DFT results

r2SCAN+rVV10 on rescaled rev-vdW-DF2 geometries gives a single antimony solute atom on a substitutional site 5.4 Å below the (100) surface of copper (remark: the same calculation in rev-vdW-DF2 missed its lab check on pure metals) a substitution energy of Sb for Cu (Sb referenced to gas-phase SbH<sub>3</sub> minus 3/2 H<sub>2</sub>, Cu to solid Cu) of -0.72 eV. r2SCAN+rVV10 on rescaled rev-vdW-DF2 geometries gives Cl-substituted ZrSi<sub>2</sub>(021) (Si-terminated, one Si → Cl, site depth 5.6 Å) (axes c < a < b) (remark: the same calculation in rev-vdW-DF2 missed its lab check on pure metals) an incorporation energy of Cl in place of Si (Cl supplied by gaseous HCl minus ½ H<sub>2</sub>, displaced atom going to crystalline Si) of 2.07 eV. RPBE on rescaled rev-vdW-DF2 geometries predicts that substitutional N at a lattice site 2.3 Å below the stepped Mo(321) surface (relaxed N position: off-site) (remark: the same calculation in rev-vdW-DF2 missed its lab check on pure metals; a host atom moved far off its site) has a substitution energy of N for Mo (N referenced to gas-phase NH<sub>3</sub> minus 3/2 H<sub>2</sub>, Mo to solid Mo) of 1.63 eV and an energy of the impurity at this site relative to the same kind of site 4.0 Å deep (negative means more stable here) of -1.08 eV. rev-vdW-DF2 predicts that the As_Si defect 5.0 Å beneath the Si/Ti-terminated (210) surface of TiSi (axes b < c < a) (remark: this method missed its lab check on pure metals) has a substitution energy of As for Si (As referenced to gas-phase AsH<sub>3</sub> minus 3/2 H<sub>2</sub>, Si to solid Si) of -0.58 eV. BEEF-vdW on rescaled rev-vdW-DF2 geometries gives N in place of one Si atom 0.6 Å below the Si-terminated hexagonal MoSi2(10-11) surface (relaxed N position: off-site) (remark: the same calculation in rev-vdW-DF2 missed its lab check on pure metals; metastable, as a structure with a displaced host atom lies over 1 eV lower) a substitution energy of N for Si (N referenced to gas-phase NH<sub>3</sub> minus 3/2 H<sub>2</sub>, Si to solid Si) of 1.84 eV and an energy of the impurity at this site relative to the same kind of site 4.5 Å deep (negative means more stable here) of -2.06 eV. r2SCAN+rVV10 on rescaled rev-vdW-DF2 geometries gives In-substituted Al<sub>3</sub>Ta(110) (Al-terminated, one Al → In, site depth 1.1 Å) (remark: the same calculation in rev-vdW-DF2 missed its lab check on pure metals) a substitution energy of In for Al (In referenced to gas-phase InH<sub>3</sub> minus 3/2 H<sub>2</sub>, Al to solid Al) of -1.27 eV and an energy of the impurity at this site relative to the same kind of site 4.0 Å deep (negative means more stable here) of -0.47 eV. r2SCAN gives Y at an Ta site in a-Ta<sub>4</sub>N<sub>5</sub> (mean across local environments, one per site) (remark: not checked against measurements; a learned potential made the glass) an E<sub>sub</sub> (vs. bulk Y and bulk Ta) of -0.95 eV. rev-vdW-DF2 gives a single Al-for-Ir substitution 3.5 Å under the terminating Si plane of IrSi(011) (unit cell with b < a < c) (remark: this method missed its lab check on pure metals; a whole plane shifted sideways, so it may depend on the slab's size) a formation energy of substitutional Al on the Ir site (referenced to the elemental solids) of 0.28 eV. BEEF-vdW on rescaled rev-vdW-DF2 geometries predicts that Cu in place of one Al atom 4.9 Å below the Al/Sc-terminated Al3Sc(111) surface (remark: the same calculation in rev-vdW-DF2 missed its lab check on pure metals) has a formation energy of substitutional Cu on the Al site (referenced to the elemental solids) of 0.28 eV. BEEF-vdW on rescaled rev-vdW-DF2 geometries gives Hf-substituted Mo<sub>3</sub>Si(110) (Si-terminated, one Si → Hf, site depth 3.2 Å) (remark: the same calculation in rev-vdW-DF2 missed its lab check on pure metals) a formation energy of substitutional Hf on the Si site (referenced to the elemental solids) of 1.85 eV. RPBE on rescaled rev-vdW-DF2 geometries gives Sn in place of one Nb atom in the top plane of the Nb(110) surface (remark: the same calculation in rev-vdW-DF2 missed its lab check on pure metals) a substitutional defect formation energy with chemical potentials from solid α-Sn and solid Nb of -1.53 eV and an energy of the impurity at this site relative to the same kind of site 4.6 Å deep (negative means more stable here) of -0.97 eV. r2SCAN+rVV10 on rescaled rev-vdW-DF2 geometries gives N in place of one W atom 4.4 Å below the W(110) surface (N relaxes off the site) (remark: the same calculation in rev-vdW-DF2 missed its lab check on pure metals) a substitution energy of N for W (N referenced to gas-phase NH<sub>3</sub> minus 3/2 H<sub>2</sub>, W to solid W) of 3.31 eV. RPBE on rescaled rev-vdW-DF2 geometries predicts that substitutional W at a lattice site 2.2 Å below the stepped Rh(211) surface (remark: the same calculation in rev-vdW-DF2 missed its lab check on pure metals) has a formation energy of substitutional W on the Rh site (referenced to the elemental solids) of -1.26 eV and an energy of the impurity at this site relative to the same kind of site 4.5 Å deep (negative means more stable here) of -0.38 eV. BEEF-vdW on rescaled rev-vdW-DF2 geometries predicts that a single germanium solute atom on a substitutional site 4.4 Å below the (10-11) surface of ruthenium (remark: the same calculation in rev-vdW-DF2 missed its lab check on pure metals) has a formation energy of substitutional Ge on the Ru site (referenced to the elemental solids) of 0.20 eV. r2SCAN+rVV10 on rescaled rev-vdW-DF2 geometries gives substitutional Ta at the Co site 0.2 Å below the Al/Co-terminated CoAl(110) surface (remark: the same calculation in rev-vdW-DF2 missed its lab check on pure metals; the slab may have a lower magnetic state) an energy to replace one cobalt atom with tantalum, using solid tantalum and ferromagnetic solid cobalt as reservoirs of 1.45 eV. r2SCAN+rVV10 on rescaled rev-vdW-DF2 geometries predicts that Ge in place of one Ru atom 1.3 Å below the Al-terminated RuAl(100) surface (remark: the same calculation in rev-vdW-DF2 missed its lab check on pure metals; metastable, as the impurity lies lower away from the site) has a formation energy of substitutional Ge on the Ru site (referenced to the elemental solids) of 1.92 eV and an energy of the impurity at this site relative to the same kind of site 4.3 Å deep (negative means more stable here) of 1.11 eV.